As4Se3 in R-3m, +1.5% uniaxial strain along [1-100] by rev-vdW-DF2 -> energy difference ΔE with respect to the unstrained lattice 1.113 meV/atom, uniaxial tensile stress (negative in compression) 1.107 GPa
Ca2LiPSe in No. 123, biaxially strained by -4.5% in the (001) plane by LAK -> energy difference ΔE with respect to the unstrained lattice 52.37 meV/atom, mean in-plane normal stress in the tension-positive convention -7.640 GPa
ZnK2GeCl6 in No. 146, biaxially strained by +1.5% in the (10-10) plane by r²SCAN -> energy difference ΔE with respect to the unstrained lattice 0.314 meV/atom, mean in-plane normal stress in the tension-positive convention 0.112 GPa
TiNH in No. 216, applied [001]–[110] shear of +1.5% by LDA -> energy difference ΔE with respect to the unstrained lattice -1.195 meV/atom, shear stress -0.268 GPa
HgZn3S2Se2 in Pm, +3% uniaxial strain along [100] by Stillinger-Weber (force field) -> energy difference ΔE with respect to the unstrained lattice 6.020 meV/atom, uniaxial tensile stress (negative in compression) 2.887 GPa
ZnMg3O4 in No. 123, under uniaxial strain of -4.5% in the [100] direction, other dimensions fixed by LDA -> energy difference ΔE with respect to the unstrained lattice 23.11 meV/atom, uniaxial tensile stress (negative in compression) -18.38 GPa
Heusler Co2FeGe in No. 225, +2.4% uniaxial strain parallel to [110] by SevenNet-0 (machine-learned potential) -> energy difference ΔE with respect to the unstrained lattice -1.947 meV/atom, uniaxial tensile stress (negative in compression) 0.676 GPa
1T-PtS2 in P-3m1, +3.38% shear strain between [1-100] and [0001] by rVV10 -> energy difference ΔE with respect to the unstrained lattice 1.762 meV/atom, shear stress 0.846 GPa
Cu4TiAgPt4 in No. 47, biaxially strained by -3% in the (100) plane by EAM (force field) (remark: doubtful: it relaxed to a cell whose proportions differ from the given one's by over 8%) -> energy difference ΔE with respect to the unstrained lattice 18.46 meV/atom, mean in-plane normal stress in the tension-positive convention -7.096 GPa
NbAlBa2O6 in No. 225, -1.2% uniaxial strain parallel to [111] by rMS-RPBEl -> energy difference ΔE with respect to the unstrained lattice 1.938 meV/atom, uniaxial tensile stress (negative in compression) -3.687 GPa
In2LiSbTe2 in No. 119, biaxially strained by -0.75% in the (110) plane by PBEsol+D3(BJ) -> energy difference ΔE with respect to the unstrained lattice 0.562 meV/atom, mean in-plane normal stress in the tension-positive convention -0.295 GPa
BaSi2 in P4332, +1.5% uniaxial strain along [001] by SevenNet-l3i5 (machine-learned potential) -> energy difference ΔE with respect to the unstrained lattice 0.377 meV/atom, uniaxial tensile stress (negative in compression) 0.317 GPa